Computed values

According to TM, NbTaTi2Te2 in P4mm (remark: doubtful: it includes the strain energy of another functional's geometry) has a mixing energy relative to TiNbTe and TiTaTe in the P4/nmm structure of -0.216 meV atom⁻¹.